Simulation summary

1. TlHCO₂ (thallous formate) (space group Pnna, #52), sulfur incorporated on the oxygen sublattice, host decomposition products as atomic reservoirs: r2SCAN with HSE06 band edges (remark: further charges may be stable) formation energy with the Fermi level at midgap 0.99 eV
2. CsNiCl3-type cesium cadmium tribromide, cadmium on the cesium site, optimal growth conditions for forming the defect: r2SCAN+rVV10 with HSE06 band edges E_form at the VBM (q = +1) -0.67 eV, E_form at the VBM (q = 0) 1.65 eV, E_form at the VBM (q = -1) 4.20 eV